Computed values

Compound; Space group; System; Method; Remark; Result; experiment
HfSiC2; R3m; (11-20) surface, 4.9 Å film; PET-OMAD-S (machine-learned potential); -; surface energy 1.74 J/m2; -
ordered In0.8Ga0.2Sb0.6As0.4; Cm, No. 8; -; r²SCAN; -; energy of mixing from In4GaAs5 and In4GaSb5 in the Imm2 structure 24.84 meV/atom; -
NW; P3m1, No. 156; O substitutional on N, +1.2% biaxial strain in the (0001) plane, 1/18 doping; optB86b-vdW; -; density of states within about 0.4 eV of the Fermi level 0.470 states/eV per atom; -
LiO3Os; R-3c, No. 167; (11-20)-oriented surface, 5.1-Å-thick slab; GGA-PBEsol; -; density of states within about 0.2 eV of the Fermi level 0.640 states/eV per atom; -
WMoSe4; -; sheet; r²SCAN; -; electron affinity 3.72 eV; -
ordered K0.5Rb0.5LaSn2O6; I4/mmm, No. 139; -; vdW-DF; doubtful; hole mass (harmonic mean over directions) 1.944 m_e; -
CoNi4Si10; Immm, No. 71; In substitutional on Si (next to 2 Co, 2 Ni and 6 Si), with 5% indium; GGA-PBE; doubtful: the average over energy may be far from the value at the Fermi level itself, and can even change the other way; density of states within about 0.4 eV of the Fermi level 0.241 states/eV per atom; -
CHf5N4; R-3m, No. 166; neutral Hf vacancy (site 3 of 3), 30-atom simulation cell, with respect to the elemental phases; LDA; -; formation energy 3.11 eV; -
cubic BaF2; Fm-3m, No. 225; (111)-oriented surface, 14.5-Å-thick slab; r²SCAN; -; electron affinity 0.75 eV; -
AsBaFZn; P4/nmm, No. 129; (100)-oriented surface, 8.4-Å-thick slab; GGA-PBE; doubtful: it includes the strain energy of another functional's geometry; surface energy 0.52 J/m2; -
HfC; -; (001) film, about 12 Å thick; GGA-PBEsol; -; "lattice constant a 3.264 Å; mean distance to the nearest neighbour 2.266 Å; height between the outermost atoms 9.252 Å"; -
H4Li2Pt; I4/mmm, No. 139; neutral H vacancy, 28-site supercell; r²SCAN; -; "mean outward shift of the defect site's first shell of neighbours -0.010 Å; largest shift of a host atom 0.132 Å"; -
BaNa2S2; P-3m1, No. 164; (11-20)-oriented surface, 9.1-Å-thick slab; GGA-PBEsol; -; electron affinity 1.92 eV; -
Li4Sr; P6_3/mmc, No. 194; neutral Sr vacancy, 30-site supercell; GGA-PBE; -; "mean outward shift of the defect site's first shell of neighbours -0.002 Å; largest shift of a host atom 0.076 Å"; -
Hf3S4Se2; C2/m, No. 12; two-dimensional crystal, 1 ML; PBE+D3(BJ); -; calculated smallest direct gap 0.904 eV; -
Hg2S2SeZn; P3m1, No. 156; (11-20)-oriented surface, 4.2-Å-thick slab; GGA-PBE; -; electron affinity 4.16 eV; -
beta-BFe; -; (001)-oriented surface, 4.0-Å-thick slab; GGA-PBEsol; -; work function 4.87 eV; BFe (Pnma): work function 3.6 eV
rocksalt NZr; -; (001)-oriented surface, 11.4-Å-thick slab; WC; -; density of states within about 0.2 eV of the Fermi level 0.325 states/eV per atom; -
N3NbTa5; Cm, No. 8; S substitutional on N (site 2 of 2), 1 out of 9; GGA-PBE; -; substitution energy 3.44 eV; -
L12 Pd3Sn; -; (111)-oriented surface, 13.8-Å-thick slab; GGA-PBE; doubtful: it includes the strain energy of another functional's geometry; surface energy 1.11 J/m2; -
ClNa; -; (001)-oriented surface, 11.2-Å-thick slab; SCAN; -; ionization energy 7.07 eV; ClNa (Fm-3m): ionisation energy 9 eV
CuScSi; P-62m, No. 189; (10-10)-oriented surface, 11.0-Å-thick slab; r²SCAN; -; work function 3.14 eV; -
CGe3; P3m1, No. 156; -; GGA-PBEsol; -; density of states within about 0.4 eV of the Fermi level 0.152 states/eV per atom; -
ordered PtSi0.5Ge0.5; Pmc2_1, No. 26; -; PET-OMat-S (machine-learned potential); -; "highest zone-centre vibration of the computed cell 369.1 cm⁻¹; energy of mixing from PtSi and PtGe in the Pnma structure 18.41 meV/atom"; -
LaSbTe; -; (100) film, about 9 Å thick (on the ordered crystal's own axes), with P for the outermost Te; GGA-PBEsol; -; "mean distance to the nearest neighbour 2.860 Å; height between the outermost atoms 6.344 Å; distance from a replaced site to the nearest atom of the rest of the film 2.727 Å"; -
1T-PdTe2; -; (10-10)-oriented surface, 10.6-Å-thick slab; WC; doubtful: it includes the strain energy of another functional's geometry; surface energy 0.61 J/m2; -
ordered InP0.25As0.5Sb0.25; Cmmm, No. 65; -; r²SCAN+SOC; -; density of states within about 0.4 eV of the Fermi level 0.450 states/eV per atom; -
As2Nb3P4Ta3; Cm, No. 8; Hf substitutional on Ta (site 2 of 3), with 11.1% hafnium; GGA-PBE; -; density of states within about 0.4 eV of the Fermi level 0.274 states/eV per atom; -
PtIn2; Fm-3m; (111) surface, 7.5 Å film; GGA-PBE; -; surface energy 0.70 J/m2; -
MnNiP; P-62m, No. 189; neutral P vacancy (next to 3 Mn and 6 Ni), 27-site supercell; GGA-PBEsol; -; "density of states within about 0.4 eV of the Fermi level 0.629 states/eV per atom; spin polarisation near the Fermi level -39.84 %; net spin moment of the cell 24.24 μB; largest spin moment on one atom 3.039 μB"; -
δ-GaSe; P6_3mc, No. 186; -; r²SCAN+D3(BJ); -; formation energy -0.68 eV/atom; GaSe (phase not stated): formation enthalpy -145 kJ/mol (single crystal, 298.15 K, combustion and synthesis calorimetry)
LaO9Ta3; C2/m, No. 12; -; GGA-PBE; doubtful: it includes the strain energy of another functional's geometry; formation energy -3.05 eV/atom; -